Calculated properties

Task: estimate the r2SCAN result for ordered Sr0.75Ca0.25Sn3 in P4/mmm, No. 123.
Answer: average interband ε₂ between 800 and 2500 nm 87

Q: What does r2SCAN give for PdCu3Al2 in C2/m?
A: The color coordinate L* is 78, the a* value is 7, the b* is 2 and the colour coordinate C* (CIELAB) is 7.

Task: estimate the r2SCAN result for Ga3 Nb1 Pd12 in P4/mmm, No. 123.
Answer: average Bader charge of Nb 1.56 e, average Bader charge of Pd -0.30 e and average Bader charge of Ga 0.67 e

Task: estimate the r²SCAN+rVV10 result for Ag1 Br1 I2 in P2_1/c, No. 14.
Answer: formation energy per atom -0.17 eV atom⁻¹

Task: estimate the r2SCAN result for Ta3Fe7NiPt in P3m1.
Answer: ρλ product along the least favorable axis 33.7 ×10⁻¹⁶ Ω m²

Q: What does r2SCAN give for Zn3Sn in P-1?
A: The C24 is -3.8 GPa, the C25 is 3.8 GPa, the C26 is 5.8 GPa, the C34 is -6.2 GPa, the C35 is -1.7 GPa and the C36 is 1.1 GPa.

Task: estimate the r2SCAN result for Sc3 Y1 Zn8 in P3m1, No. 156.
Answer: absorption cross section per unit volume of a small sphere in water from 400 to 700 nm 23 μm²/μm³ and absorption cross section per unit volume of a small sphere in water from 700 to 1350 nm 4.9 μm²/μm³

Task: estimate the r2SCAN result for KCa2NpO6 in R3.
Answer: formation energy per atom -2.88 eV atom⁻¹

Task: estimate the r2SCAN result for LaPd2InGa2 in P-3m1.
Answer: Im ε_inter at ħω = 0.5 eV 52, Im ε_inter at ħω = 0.75 eV 40, Im ε_inter at ħω = 1 eV 23, Im ε_inter at ħω = 1.25 eV 19, Im ε_inter at ħω = 1.5 eV 15 and Im ε_inter at ħω = 2 eV 13

Q: What does r²SCAN+rVV10 give for C12H18Cl4N2OZn in P-1, No. 2?
A: The average volume per atom is 10.8 A^3/atom.

Q: What does r²SCAN+U shifted to the HSE06 gap give for Ca2 Mo1 Nb1 O6 in P2_1/c, No. 14?
A: The calculated blueshift of the absorption onset from the bandgap is 0.62 eV, the energy at which direct absorption first reaches 10 per micrometre is 2.70 eV, the linear absorption coefficient (direct transitions, 589 nm) is 0.00 per μm and the ideal solar cell efficiency η (thickness L = 0.5 μm, direct absorption) is 9.7 %.

Task: estimate the r2SCAN result for Os3 Th7 in P6_3mc, No. 186.
Answer: modulus of rigidity (G) 27.0 GPa, E-modulus 72.9 GPa, Poisson's ratio σ 0.35, ρ_calc 13.2 g/cm^3, modulus of hydrostatic compression 80.6 GPa and AU 0.08

Task: estimate the r2SCAN result for Er1 Mo2 O8 Tl1 in P-3m1, No. 164 (remark: 4f levels left out).
Answer: distance to the convex hull 26 meV atom⁻¹, ρ_calc 4.98 g/cm^3 and ΔEf with SOC -2.421 eV atom⁻¹

Q: What does r2SCAN give for As2 Ba1 Cr1 Pd1 in I-4m2, No. 119?
A: The average volume per atom is 22.5 A^3/atom.

Q: What does r2SCAN give for Al1 Ca2 Mg3 in R-3m, No. 166 (remark: metallic, and in good metals electrons carry most of the heat)?
A: The electronic thermal conductivity from the Wiedemann–Franz law at 300 K is 49 W/m·K, the B/G is 1.41, the longitudinal acoustic velocity is 6.13 km s⁻¹, the vt is 3.70 km s⁻¹, the mean sound velocity vm is 4.09 km s⁻¹, the T_Debye is 410 K and the minimum lattice thermal conductivity κ_min is 0.85 W/m·K.

Task: estimate the HSE06 result for Bi1 Co1 O6 Sr2 in I4/m, No. 87.
Answer: size of the largest magnetic moment inside any cobalt atomic sphere 3.03 μ_B and size of the largest magnetic moment inside any oxygen atomic sphere 0.12 μ_B

Q: What does r2SCAN give for Cu1 F1 Se1 in P2/m, No. 10?
A: The average volume per atom is 15.5 A^3/atom.

Q: What does r²SCAN+rVV10 give for Br6 Na2 Zr1 in P-31m, No. 162?
A: The Vzz at the Na nucleus is 0.13 ×10²¹ V/m², the EFG asymmetry parameter η at the Na site is 0.00, the magnitude of the Na quadrupole coupling constant is 0.327 MHz, the maximum sodium nuclear quadrupole resonance (NQR) frequency is 0.163 MHz, the Vzz at the Zr nucleus is -0.24 ×10²¹ V/m² and the EFG asymmetry parameter η at the Zr site is 0.00.

Task: estimate the r²SCAN+rVV10 result for C26H26Br2O2P2 in P-1.
Answer: Vzz at the P nucleus 5.33 ×10²¹ V/m², EFG asymmetry parameter η at the P site 0.02, Vzz at the O nucleus 11.6 ×10²¹ V/m², EFG asymmetry parameter η at the O site 0.83, magnitude of the O quadrupole coupling constant 7.16 MHz and maximum oxygen nuclear quadrupole resonance (NQR) frequency 1.95 MHz

Task: estimate the r2SCAN result for Au6 In2 Pd1 in C2/m, No. 12.
Answer: average Bader volume of Pd 16.8 Å^3, average Bader volume of Au 19.0 Å^3 and average Bader volume of In 15.4 Å^3

Q: What does r²SCAN+rVV10 give for La6SiSe2S3 in C2/m?
A: The Im ε_inter at ħω = 3 eV is 4.6 and the Im ε_inter at ħω = 5 eV is 6.3.

Q: What does r²SCAN+U give for Ba3Ta2MoO9 in P-3m1?
A: The ρλ product along the least favorable axis is 44.1 ×10⁻¹⁶ Ω m² and the current spin polarization is -100 %.

Task: estimate the r2SCAN result for Ga3 La2 Rh2 in C2/m, No. 12.
Answer: DOS at EF 0.61 per eV per atom

Task: estimate the r2SCAN result for Ce1 Rh1 Sn1 in P-62m, No. 189.
Answer: unscreened plasma frequency 1.10 eV, r.m.s. Fermi speed 0.77 ×10⁵ m/s, λ × ρ0 39.9 ×10⁻¹⁶ Ω m², ħω_p,min 0.99 eV, ωp,max 1.29 eV and resistivity × MFP along the best axis 30.3 ×10⁻¹⁶ Ω m²

Task: estimate the r²SCAN with spin–orbit coupling result for C24H30F8N2O6 in P-1, No. 2.
Answer: Eg (r2SCAN+SOC) 4.29 eV

Q: What does r²SCAN+rVV10 give for O2 Ra1 Rb2 in P2_1/c, No. 14?
A: The Vzz at the Ra nucleus is 40.7 ×10²¹ V/m² and the EFG asymmetry parameter η at the Ra site is 0.48.

Task: estimate the r²SCAN+rVV10 result for C15H13NO3 in P-1, No. 2.
Answer: average Bader volume of C 10.3 Å^3, average Bader volume of H 6.2 Å^3, average Bader volume of O 15.3 Å^3 and average Bader volume of N 6.5 Å^3

Q: What does HSE06 give for Cr1 Li4 S8 U3 in C2/m, No. 12?
A: The calculated band gap in one spin channel is 3.42 eV.

Task: estimate the r2SCAN result for Hf3 Ti4 in P6_3/m, No. 176.
Answer: average volume per atom 19.5 A^3/atom

Task: estimate the HSE06 result for CaPrO(BO3) in Pnma (remark: 4f levels left out).
Answer: calculated band-gap energy 5.52 eV

Q: What does r2SCAN give for As1 Ca1 Ga1 in Cmcm, No. 63?
A: The Ca 3d partial density of states at the Fermi level per eV per Ca atom is 0.036, the Ga 4s partial density of states at the Fermi level per eV per Ga atom is 0.021, the Ga 4p partial density of states at the Fermi level per eV per Ga atom is 0.031, the As 4s partial density of states at the Fermi level per eV per As atom is 0.00 and the As 4p partial density of states at the Fermi level per eV per As atom is 0.021.

Q: What does r2SCAN give for Ga4 Ir1 La2 Rh1 in Amm2, No. 38?
A: The average volume per atom is 20.2 A^3/atom.